* Pd4Sc2CaGe4 (space group Immm): DFT (r2SCAN) bare Drude plasma energy 2.91 eV, minimum unscreened ħω_p over polarizations 2.28 eV, lowest plasmon excitation energy 15.40 eV, solar absorptance at zero transmittance 50 %, visible light transmittance of a 10 nm film 23 %, hyperbolic window width 0.00 eV
* Al2Cu3Ni3 (space group Pmmm): DFT (r2SCAN) orbital-resolved DOS at E_F for Ni 3d (eV⁻¹ per Ni atom) 0.34, orbital-resolved DOS at E_F for Cu 3d (eV⁻¹ per Cu atom) 0.12, orbital-resolved DOS at E_F for Al 3p (eV⁻¹ per Al atom) 0.32